Calculated properties

We ran r2SCAN+D4 on Cu2WS7 (P2_1, no. 4) and found that its shear modulus is 11 GPa and its Young's modulus is 27 GPa.

We ran r2SCAN+U+rVV10 on Cu2O3 (R-3c, no. 167) and found that its shear modulus is 98 GPa and its Young's modulus is 254 GPa.

When Li5Ba4B30 (P4/m, no. 83) is calculated with r2SCAN, the shear modulus is 138 GPa and the Young's modulus is 316 GPa.

When HfFe3Co8Ga4 (R-3m) is calculated with r2SCAN, the shear modulus is 93 GPa and the Young's modulus is 241 GPa.

We ran r2SCAN+D4 on HfZrPt2GeSi (P21/m) and found that its shear modulus is 101 GPa and its Young's modulus is 258 GPa.

We ran r2SCAN+rVV10 on Mg4(BH4)(BO3)2F (P2, no. 3) and found that its shear modulus is 16 GPa and its Young's modulus is 45 GPa.

When NaCuVF7 (C2/c, no. 15) is calculated with r2SCAN+U, the shear modulus is 20 GPa and the Young's modulus is 53 GPa.

When LiMnO2 (C2/c, no. 15) is calculated with r2SCAN+U, the shear modulus is 52 GPa and the Young's modulus is 132 GPa.

When In2IrO6 (P42/mnm) is calculated with r2SCAN, the shear modulus is 63 GPa and the Young's modulus is 169 GPa.

When CaSn3Se4 (Pm-3m) is calculated with r2SCAN+rVV10, the shear modulus is 31 GPa and the Young's modulus is 78 GPa.

We ran r2SCAN on K3MnGa2O6(OH)4 (Cm, no. 8) and found that its shear modulus is 10 GPa and its Young's modulus is 26 GPa.

When ScFe2Si2 (Pbcm, no. 57) is calculated with r2SCAN, the shear modulus is 114 GPa and the Young's modulus is 272 GPa.